r²SCAN+U run on MnBO3 (C2/c) finished: mass density = 4.13 g/cm^3